compound & case & method & remark & result \\
\hline
loss of one H atom from adsorbed CH3CH2OH to the Ru(0001) surface, leaving CH2CH2OH* and H*, at a CH2CHCH2 precoverage of 2.9 per nm² & lateral cell area: 1.02 nm² & RPBE//rev-vdW-DF2 & - & reverse reaction barrier with respect to separately adsorbed products 0.87 eV \\
the reaction HI* → H* + I* on Ir(111) precovered with 7.8 CO per nm² & 1.03 nm² cell & optB88-vdW//rev-vdW-DF2 & the same calculation in rev-vdW-DF2 missed its lab check on clean surfaces' barriers; the layer rearranges into a higher form than its reference, and a lower one may exist; the saddle is mainly another motion than the bond's breaking & reverse reaction barrier with respect to separately adsorbed products 1.66 eV \\
dissociation of adsorbed SiH2I2 into adsorbed SiHI2 and H on the Cl-covered, Si-terminated Mo3Si(110) surface (8.9 Cl nm⁻²) & lateral cell area: 1.35 nm² & RPBE//rev-vdW-DF2 & the surface itself rearranges; the barrier may be too high, as the path starts above the reactants' lowest state; the layer rearranges into a higher form than its reference, and a lower one may exist & reverse reaction barrier with respect to separately adsorbed products 2.55 eV \\
the reaction SiHCl3* → SiHCl2* + Cl* on Si-terminated TaSi2(10-12) precovered with 3.9 N(CH3)2 per nm² & 1.53 nm² cell & optB88-vdW//rev-vdW-DF2 & the same calculation in rev-vdW-DF2 missed its lab check on clean surfaces' barriers; the layer rearranges into a higher form than its reference, and a lower one may exist; the barrier may be too low, as DFT didn't follow the whole path & reverse reaction barrier with respect to separately adsorbed products 1.20 eV \\
the reaction H2O* + O* → 2 OH* on Ru/Si-terminated CsCl-type RuSi(110) precovered with 14.4 Si per nm² & 0.97 nm² cell & optB88-vdW//rev-vdW-DF2 & the same calculation in rev-vdW-DF2 missed its lab check on clean surfaces' barriers; the surface itself rearranges; an adsorbed state may be short-lived & reverse reaction barrier with respect to separately adsorbed products 0.54 eV \\
loss of one O atom from adsorbed HCOOH to the Mo(110) surface, leaving CHOH* and O*, at a CH2CHCH2 precoverage of 2.7 per nm² & lateral cell area: 1.12 nm² & rev-vdW-DF2 & this method missed its lab check on clean surfaces' barriers; an adsorbed state may be short-lived & reverse reaction barrier with respect to separately adsorbed products 1.60 eV \\
reaction SiH2Cl2* → SiH2Cl* + Cl* on Si-terminated MnP-type RhSi(011) (axes b < a < c) precovered with 4.4 CH2CHCH2 per nm² & lateral cell area: 1.58 nm² & RPBE//rev-vdW-DF2 & the layer rearranges into a higher form than its reference, and a lower one may exist; the barrier may be too high, as the path starts above the reactants' lowest state & reverse reaction barrier with respect to separately adsorbed products 2.63 eV \\
the reaction NiCl2* → NiCl* + Cl* on Ni/Si-terminated NiSi(111) precovered with 7.8 Ni per nm² & 1.16 nm² cell & r2SCAN+rVV10//rev-vdW-DF2 & the same calculation in rev-vdW-DF2 missed its lab check on clean surfaces' barriers; the barrier may be too high, as the path starts above the reactants' lowest state; the saddle has no imaginary mode on a rigid slab & reverse reaction barrier with respect to separately adsorbed products 0.52 eV; E_a,app (from the gas-phase reactant) -4.16 eV \\